According to optB88-vdW on rev-vdW-DF2 geometries, an ordered monolayer of the amine C6H7N (R-NH2 → RNH2*, R = phenyl) on clean tungsten (110) surface (remark: not checked against measurements; a small difference, which magnifies errors) has a differential reaction energy per molecule from 3.54 to 4.04 molecules/nm² (negative = favorable) of -0.7 eV and a differential reaction energy per molecule from 4.04 to 4.72 molecules/nm² (negative = favorable) of -0.3 eV.

According to rev-vdW-DF2, an ordered monolayer of the aminosilane C6H17NSi (O-H* + R-SiMe2(NMe2) → O-SiMe2R* + HNMe2, R = ethyl) on α-Al₂O₃(0001) (hydroxylated, 15.3 μ-OH/nm²) (remark: not checked against measurements; a small difference, which magnifies errors) has a differential reaction energy per molecule from 2.04 to 2.56 molecules/nm² (negative = favorable) of -0.6 eV and a differential reaction energy per molecule from 2.56 to 3.41 molecules/nm² (negative = favorable) of 2.7 eV.

According to optB88-vdW//r²SCAN+rVV10, an inhibitor layer of hexamethyldisilazane (bound by SiMe3(NHSiMe3) → Si2C6H18N* + ½ H2) on pristine Ru(0001) (surface cell area 1.57 nm²) (remark: r2SCAN+rVV10 missed its lab check on layers' densities and losses) has a mean reaction energy of the molecules added between 0 and 0.6 per nm² of -1.10 eV, a mean reaction energy of the molecules added between 0.6 and 1.3 per nm² of -1.10 eV and a mean reaction energy of the molecules added between 1.3 and 1.9 per nm² of -1.04 eV.

According to optB88-vdW//r²SCAN+rVV10, an inhibitor layer of diethyl sulfide (bound by Et2S → C2H5S* + C2H5*) on bare (100) face of TiN (surface cell area 1.78 nm²) (remark: r2SCAN+rVV10 missed its lab check on layers' densities and losses; its electronic state is in doubt) has a mean reaction energy of the molecules added between 2.2 and 2.8 per nm² of -0.42 eV.

At the ωB97M-V//r²SCAN+rVV10 level, an inhibitor layer of pinacolborane (bound by HBpin + H* → BC6H12O2* + H2) on a-SiO₂ (4.1 OH/nm²) (surface cell area 1.45 nm²) (remark: r2SCAN+rVV10 missed its lab check on layers' densities and losses; one patch of a glass that a learned potential made; sensitive to the site; the slab has a lower form; this layer may not form) shows a mean reaction energy of the molecules added between 0 and 0.7 per nm² of -1.78 eV, a mean reaction energy of the molecules added between 0.7 and 1.4 per nm² of -1.21 eV, a mean reaction energy of the molecules added between 1.4 and 2.1 per nm² of -1.52 eV, a mean reaction energy of the molecules added between 2.1 and 2.8 per nm² of -1.02 eV and a mean reaction energy of the molecules added between 2.8 and 3.4 per nm² of -0.41 eV.

At the r²SCAN+rVV10 level, an inhibitor layer of pyridine (bound by pyridine → C5H4N* + ½ H2) on pristine Cu(111) (surface cell area 1.48 nm²) (remark: this method missed its lab check on layers' densities and losses; the full layer is unfavourable at 200 °C and 100 Pa) shows a mean reaction energy of the molecules added between 4 and 4.7 per nm² of -0.08 eV and a mean reaction energy of the molecules added between 4.7 and 5.4 per nm² of 0.88 eV.

According to RPBE//r²SCAN+rVV10, an inhibitor layer of pinacolborane (bound by HBpin → BC6H12O2* + ½ H2) on pristine Mo(110) (surface cell area 1.54 nm²) (remark: r2SCAN+rVV10 missed its lab check on layers' densities and losses; its electronic state is in doubt; this form may be reached only by further steps) has a mean reaction energy of the molecules added between 2.6 and 3.3 per nm² of 7.14 eV.

At the BEEF-vdW on rev-vdW-DF2 geometries level, an ordered monolayer of the amine C10H6F17N (R-NH2 → RNH2*, R = 1H,1H,2H,2H-perfluorodecyl) on bare m-HfO₂(001) surface (remark: not checked against measurements; a small difference, which magnifies errors; at one density or more, includes a rearrangement of the surface) shows a differential reaction energy per molecule from 1.90 to 2.53 molecules/nm² (negative = favorable) of -2.7 eV and a differential reaction energy per molecule from 2.53 to 3.79 molecules/nm² (negative = favorable) of -1.7 eV.

At the r²SCAN+rVV10 on rev-vdW-DF2 geometries level, an ordered monolayer of the carboxylic acid C12H24O2 (R-COOH → RCOO* + H*, R = undecyl, H* on a surface anion) on clean (111) facet of Cu₂O (remark: not checked against measurements; a non-stoichiometric surface may be more stable; a small difference, which magnifies errors; at one density or more, not every molecule is bonded to the surface; at one density or more, protons moved, so the layer isn't quite the equation's product; at one density or more, includes a rearrangement of the surface) shows a differential reaction energy per molecule from 3.23 to 4.84 molecules/nm² (negative = favorable) of -1.9 eV.

According to r²SCAN+rVV10 on rev-vdW-DF2 geometries, an ordered monolayer of the thiol C8H18S (R-SH → RS* + ½ H2, R = octyl) on bare Co(0001) (remark: not checked against measurements; a small difference, which magnifies errors) has a differential reaction energy per molecule from 3.81 to 4.76 molecules/nm² (negative = favorable) of -2.3 eV and a differential reaction energy per molecule from 4.76 to 5.44 molecules/nm² (negative = favorable) of -2.7 eV.